Simulation summary

SrMg<sub>2</sub>Y (Fm-3m) | PET-OMat-S (machine-learned potential) | bulk modulus B<sub>0</sub>: 28 GPa
ordered Mg<sub>0.75</sub>Cd<sub>0.25</sub>O (Cmmm) | BEEF-vdW | bulk modulus B<sub>0</sub>: 139 GPa
Cd9InSb2 (P-3m1) | PBEsol | bulk modulus B<sub>0</sub>: 54 GPa
ordered Y<sub>3</sub>Al<sub>0.5</sub>Ga<sub>0.5</sub>Se<sub>2</sub> (C2/m) | PBEsol | bulk modulus B<sub>0</sub>: 74 GPa
ordered Hf<sub>0.5</sub>Ti<sub>0.5</sub>Mo (P4/mmm) | HSE06 | bulk modulus B<sub>0</sub>: 122 GPa
Pb<sub>6</sub>S<sub>5</sub> (C2/m) | PET-OMAD-S (machine-learned potential) | bulk modulus B<sub>0</sub>: 42 GPa
Mn<sub>2</sub>Ni<sub>3</sub>Cu (P4/mmm) | PBEsol | bulk modulus B<sub>0</sub>: 187 GPa
ordered BeCl<sub>1.5</sub>I<sub>0.5</sub> (Cm) | rVV10 | bulk modulus B<sub>0</sub>: 12 GPa
ordered InTe<sub>0.5</sub>Se<sub>0.5</sub> (P-6m2) | rVV10 | bulk modulus B<sub>0</sub>: 26 GPa
TiWNiAl (F-43m) | optPBE-vdW | bulk modulus B<sub>0</sub>: 162 GPa
A15 V3Au (Pm-3n) | r²SCAN | bulk modulus B<sub>0</sub>: 209 GPa
VGeAs (I4mm) | HSE06 | bulk modulus B<sub>0</sub>: 146 GPa
ordered In<sub>0.5</sub>GaAl<sub>0.5</sub>NAs (Pm) | PBEsol | bulk modulus B<sub>0</sub>: 99 GPa
WTaGeSi3 (Cm) | PBEsol | bulk modulus B<sub>0</sub>: 202 GPa
ordered Hf<sub>2</sub>CSi<sub>0.5</sub>Sn<sub>0.5</sub> (P-6m2) | PBEsol | bulk modulus B<sub>0</sub>: 161 GPa
CsKFeGeTe<sub>4</sub> (I222) | PET-OMat-S (machine-learned potential) | bulk modulus B<sub>0</sub>: 16 GPa
B4PAs2Sb (Pmm2) | PET-OMAD-S (machine-learned potential) | bulk modulus B<sub>0</sub>: 133 GPa
LaCuO<sub>2</sub> (C2/m) | r²SCAN | bulk modulus B<sub>0</sub>: 109 GPa [experimental value: LaCuO2 (delafossite, rhombohedral, R-3m): bulk modulus = 154 GPa (powder, high-pressure XRD)]
Si<sub>3</sub>Ge<sub>2</sub>Sn (P3m1) | PET-OMat-S (machine-learned potential) | bulk modulus B<sub>0</sub>: 64 GPa
CsNbS<sub>2</sub> (P-6m2) | PBEsol | bulk modulus B<sub>0</sub>: 76 GPa
perovskite magnesium metagermanate (Pnma) | MACE-MPA-0 (machine-learned potential) | bulk modulus B<sub>0</sub>: 189 GPa [experimental value: bulk modulus = 229 GPa (perovskite)]
Ba2Sc2O5 (C2/m) | SevenNet-l3i5 (machine-learned potential) | bulk modulus B<sub>0</sub>: 74 GPa
TiV<sub>2</sub>TaC<sub>4</sub> (R3m) | PBEsol | bulk modulus B<sub>0</sub>: 312 GPa
Al2TeSe4 (I4/m) | PBEsol | bulk modulus B<sub>0</sub>: 24 GPa
BaW<sub>2</sub>Se<sub>6</sub> (C2/m) | HISS+SOC | bulk modulus B<sub>0</sub>: 44 GPa
InGaBAlAs4 (Pm) | PET-OMAD-S (machine-learned potential) | bulk modulus B<sub>0</sub>: 70 GPa
Li<sub>2</sub>GeSSe<sub>2</sub> (Cmc2<sub>1</sub>) | PBEsol | bulk modulus B<sub>0</sub>: 32 GPa
HgGaAlTe2SSe (P1) | SevenNet-l3i5+D3(BJ) (machine-learned potential) | bulk modulus B<sub>0</sub>: 35 GPa
Zr4Ni4AlGaSb2 (I-4) | PET-OMat-S (machine-learned potential) | bulk modulus B<sub>0</sub>: 122 GPa
BaSnZnSb<sub>2</sub> (Cmc2<sub>1</sub>) | PBEsol | bulk modulus B<sub>0</sub>: 37 GPa
Hf<sub>4</sub>N<sub>4</sub>At<sub>3</sub>Br (Fmm2) | rVV10 | bulk modulus B<sub>0</sub>: 44 GPa
Ir<sub>2</sub>SnPb<sub>3</sub> (Pn-3m) | PET-MAD-S 1.6 (machine-learned potential) | bulk modulus B<sub>0</sub>: 93 GPa